Computed values

Q: What does hybrid DFT (HSE06) give for Sn4Ge6SiC (Cm)?
A: The average volume per atom is 23.9 Å^3/atom.

Task: estimate the hybrid DFT (HSE06) result for As substituting for Cu in NiAs-type SnCu (P63/mmc) (6.25% As).
Answer: electronic density of states near the Fermi level (within about 0.4 eV) 0.308 states/eV per atom

Q: What does DFT (PBEsol) give for Zn₅Mg₃S₅Se₃ (P3m1)?
A: The calculated maximum bandgap in the neighbourhood of the Fermi energy is 1.453 eV and the calculated HOMO-LUMO energy gap ΔEHL is 1.453 eV.

Task: estimate the vdW-DF-cx result for a neutral vacancy on the As sublattice (V_As) (site 1 of 4) in Ga₃PAs₂ (Pm) (24-atom cell, from the pure elements) (remark: doubtful: it includes the strain energy of another functional's geometry).
Answer: defect formation energy 2.76 eV

Q: What does r2SCAN+SOC give for a neutral vacancy on the In sublattice (V_In) (next to 4 Ca and 8 In) in In₅AgCa₂ (I4/mmm) (32-atom cell, from the pure elements)?
A: The defect formation energy is 0.87 eV.

Task: estimate the v2-sregTM result for the (110) surface of Ir₂MnHf (Fm3̄m) (6.7 Å film).
Answer: electronic density of states near the Fermi level (within about 0.2 eV) 0.730 states/eV per atom, spin polarization around the Fermi energy 24.26 % and maximum local spin moment 3.980 μ_B

Q: What does TM give for NbHf₃C₂Si₂ (P3m1) (remark: doubtful: it includes the strain energy of another functional's geometry)?
A: The formation enthalpy is -0.85 eV/atom.

Q: What does PET-MAD-S 1.6 (machine-learned potential) give for YCuSi3 (P2/m)?
A: The K0 is 100 GPa.

Task: estimate the TPSS result for AcHO2 (P21/m).
Answer: CBM effective mass 0.39 m_e

Q: What does DFT (r2SCAN) give for I substituting for Se (I_Se) (site 2 of 2) in SnCdCu₂SSe₃ (Cm) (1 in 12)?
A: The energy of substitution is 0.96 eV.

Q: What does optB86b-vdW give for the (112̄0) surface of Ni₂TaP₂ (P3̄m1) (14.6 Å film) (remark: doubtful: it includes the strain energy of another functional's geometry)?
A: The surface energy per unit area is 1.73 J m-2.

Q: What does MS-B86bl give for a neutral Te-on-Pb antisite defect (Te_Pb) in CdPb₂SeTe₂ (P3̄m1) (24-atom cell, from the pure elements) (remark: doubtful: it includes the strain energy of another functional's geometry)?
A: The defect formation energy is 1.25 eV.

Task: estimate the DFT (r2SCAN) result for In substituting for Zn (In_Zn) in Zn₂Ni₆N (P4/mmm) (1 in 8).
Answer: a 3.699 Å, unit-cell parameter c 7.090 Å, average distance from the dopant site to its 12 nearest neighbors 2.637 Å and ΔV/V (per-atom volumes) 1.570 %

Q: What does DFT (PBEsol) give for the (100) surface of NiIrSrSb₂ (P4/nmm) (9.1 Å film)?
A: The surface energy per unit area is 0.87 J m-2.

Task: estimate the hybrid DFT (HSE06) result for a neutral P interstitial in Ga5AlP2As4 (P3m1) (36-atom cell, from the pure elements) (remark: doubtful: it includes the strain energy of another functional's geometry).
Answer: defect formation energy 3.12 eV

Q: What does DFT (PBEsol) give for a neutral Cu-on-Zn antisite defect (Cu_Zn) (10-fold site) in SnZn₈Cu₄ (C2/m) (26-atom cell)?
A: The electronic density of states near the Fermi level (within about 0.4 eV) is 0.294 states/eV per atom.

Task: estimate the hybrid DFT (HSE06) result for NbGdO₄ (C2/c).
Answer: total spin magnetic moment of the cell 28 μ_B and maximum local spin moment 6.843 μ_B

Task: estimate the hybrid DFT (HSE06) result for In8As3Sb5 (P-1).
Answer: formation enthalpy -0.02 eV/atom

Task: estimate the DFT (LDA) result for the (112̄0) surface of Sn₂Pd₃Sc₂ (R3m) (4.5 Å film).
Answer: electronic density of states near the Fermi level (within about 0.2 eV) 0.595 states/eV per atom

Task: estimate the DFT (PBEsol) result for the (0001) surface of Ni3AuSb8 (R-3) (7.3 Å film).
Answer: calculated bandgap 0.00 eV

Task: estimate the r2SCAN+D3(BJ)-ATM+SOC result for IrPS₃Se (C2/m).
Answer: calculated lowest direct bandgap 1.746 eV

Q: What does DFT (PBEsol) give for a neutral Ge vacancy (site 1 of 2) in YGe2TaO8 (I-4m2) (36-atom cell)?
A: The calculated maximum bandgap in the neighbourhood of the Fermi energy is 2.841 eV and the calculated HOMO-LUMO energy gap ΔEHL is 0.180 eV.

Q: What does DFT (PBEsol) give for the (010) surface of Cr₂FeS₄ (C2/m) (4.7 Å film)?
A: The electronic density of states near the Fermi level (within about 0.2 eV) is 0.393 states/eV per atom, the spin polarization around the Fermi energy is -34.93 % and the maximum local spin moment is 1.726 μ_B.

Q: What does HISS give for vanadium substituting for Hf (site 1 of 2) in TaHf₂TiSe₈ (P2/m) (1 in 4)?
A: The total spin magnetic moment of the cell is 1.445 μ_B and the maximum local spin moment is 1.907 μ_B.